Computed values

Within DFT-PBEsol, the band of the bend of OH bonded to Hf and Si (mixed with the Si-O stretch of O bonded to Hf and Si; 2 modes per cell) at the reacting site after the step O-HfBr3* + NH3 → O-HfBr2(NH2)* + HBr (earlier: HfBr4 binds at O-H and loses Br as HBr) on Q³ α-cristobalite SiO2(101) surface (4.9 SiOH nm⁻²) (1.6 nm² surface cell) (remark: not checked against measurements; another conformer than in r2SCAN+rVV10; the product may have lower forms) is found to have an infrared intensity per cell for polarization perpendicular to the surface of 520 km/mol. Within DFT-PBEsol, the band of the Si-H stretch of SiH bonded to three Si (the higher in wavenumber of 2 such; 2 modes per cell) at the reacting site after the step Si-H* + Mo(NtBu)2(NMe2)2 → Si-Mo(NtBu)2(NMe2)* + HNMe2 on H-terminated Si(100)-(2×1) (one H per dimer atom) (1.2 nm² surface cell) (remark: not checked against measurements; the product may have lower forms; rough, from few k-points) is found to have an I_IR per cell (in-plane, x + y) of 51 km/mol. Within rev-vdW-DF2, the band of the symmetric C-H stretch of CH3 bonded to N (the lower in wavenumber of 2 such; one mode per cell) at the reacting site after the step N-H* + Hf(NMe2)4 → N-Hf(NMe2)3* + HNMe2 on β-Si3N4(10-10) surface terminated with 4.5 NH2 and 4.5 NH per nm² (1.3 nm² surface cell) (remark: not checked against measurements; the product may have lower forms) is found to have an infrared intensity per cell for polarization perpendicular to the surface of 0.0 km/mol.